amorphous SiO2 with a methylated surface, used as a model of SiOCH, having 2.8 Si-CH3 and 1.4 OH per square nanometer, reaction OH* + imidazole → N2C3H3* + H2O, supercell area of 1.45 nm² | optB88-vdW//r²SCAN+rVV10 (remark: r2SCAN+rVV10 missed its lab check on barriers; one patch of a glass that a learned potential made; the slab may have a lower form) | activation barrier (from the adsorbed state): 2.45 eV | transition-state energy (relative to the separated reactants): 1.25 eV
reaction Co(tmeda)Cl* + Al(CH3)2Cl2* → Co(tmeda)(CH3)Cl* + Al(CH3)Cl2* on Al/Co-terminated CoAl(110), tmeda: tetramethylethylenediamine | harmonic transition-state theory on optB88-vdW//rev-vdW-DF2 (remark: the same calculation in rev-vdW-DF2 missed its lab check on barriers; a bond is so stretched that an adsorbate may be little more than its pieces; a pose with a barely broken bond is lower; the barrier may be far too high, as the path may not begin at the reactant's lowest pose; only an estimate, as no saddle converged) | log10 of the forward rate constant in s⁻¹ (200 °C, per site at unit coverages): -17.7 | log10 of the forward rate constant in s⁻¹ (300 °C, per site at unit coverages): -12.6 | log10 of the forward rate constant in s⁻¹ (400 °C, per site at unit coverages): -9.0
bare Ru(0001) surface, tetraisopropoxohafnium adsorbed on a full inhibitor layer of butanethiol (bound by BuSH → C4H9S* + ½ H2; 5.7 per nm²), less one molecule per cell,, supercell area of 1.57 nm² | rev-vdW-DF2//r²SCAN+rVV10 (remark: not checked against measurements) | molecular adsorption energy (negative if bound): -0.85 eV
a-InGaZnO4 functionalized with OH at 6.9 groups/nm², surface O atom (bonded to H and 2 Zn, and to Ga of the adsorbate; donating an H bond to Cl; 0.8 Å below the adsorbate-free surface's top heavy atom) beside reacted GaCl3 (split into Cl2Ga (on O) and Cl (on Zn)), θ = 0.86 nm⁻² | HSE06 ΔSCF on r²SCAN+rVV10 geometries (remark: its lab check passed, but had no case like this; one small patch, and a learned potential made the glass; the surface is metastable, as it has a lower form; other products may be lower) | core-level O 1s binding energy (from the vacuum level of the adsorbate-free surface, calibrated to one measured line): 537.19 eV | core-level O 1s binding-energy shift (relative to the substrate's own line): 2.66 eV
OH/H-terminated Si(100)-(2×1) (one of each per dimer, all OH on the same side of the dimer row), C atom (in C11H24N3Zr; bonded to 3 H and N; C-N 1.47 Å; one of 4 alike) of reacted ZrCp(NMe2)3 (turned into C11H24N3Zr (with H from the slab, on O)), θ = 0.85 nm⁻² | HSE06 ΔSCF on r²SCAN+rVV10 geometries (remark: not checked against measurements; other products may be lower) | core-level C 1s binding-energy shift (relative to C bonded to 3 H and N in gaseous ZrCp(NMe2)3): -0.35 eV
non-polar orthorhombic (Pbcn) HfO2 with Al on 12.5% of the cation sites and compensating vacancies on 3.12% of the O sites, with the dopants filling adjacent cation planes in turn, normal to the polar phase's c axis, unstrained Hf28Al4O62 supercell | HSE06 on r²SCAN+rVV10 geometries (remark: not checked against measurements) | theoretical band gap (counting any defect levels): 5.56 eV
a-Si3N4 with an areal density of 4.3 per nm² for NH2 and 4.3 per nm² for NH, reaction [CH3O3S]* + HfCp(NMe2)3 → NMe2* + [CH3O3S]Hf(C5H5)(NMe2)2 (HfCp(NMe2)3 = (cyclopentadienyl)tris(dimethylamido)hafnium) at a full inhibitor layer of methanesulfonic acid (bound by MeSO3H + NH2* → CH3SO3* + NH3; 3.4 per nm²), supercell area of 1.16 nm² | optB88-vdW//r²SCAN+rVV10 (remark: not checked against measurements; from a constrained structure, not a true saddle; its edge-sharing tetrahedra may be unusually reactive; one patch of a glass that a learned potential made; the slab has a lower form) | transition-state energy (relative to the separated reactants): 3.22 eV | activation barrier (from the adsorbed state): 4.24 eV
surface reaction ZnCl(ads) + H(ads) → Zn(ads) + HCl(ads) on Rh(111) | rev-vdW-DF2 (remark: this method missed its lab check; no saddle, and the path may rise further) | energy of the proposed path's top above the separately adsorbed reactants: 1.31 eV
1,3-cyclohexadiene/Mo(111) adsorption system, chd: 1,3-cyclohexadiene | rev-vdW-DF2 (remark: this method missed its lab check on binding energies) | harmonic free energy of adsorption at 10 Pa (200 °C): -1.18 eV | harmonic free energy of adsorption at 10 Pa (300 °C): -0.90 eV | harmonic free energy of adsorption at 10 Pa (400 °C): -0.62 eV
SiH4 adsorbate on a clean amorphous HfO2 substrate, coverage 0.84 × 10¹⁴ cm⁻², molecular state | r²SCAN+rVV10 (remark: one small patch, and a learned potential made the glass; at best metastable, as a reacted form is lower in r2SCAN+rVV10) | net Bader charge on the adsorbate: 0.20 e | vacuum level shift on adsorption: 0.26 eV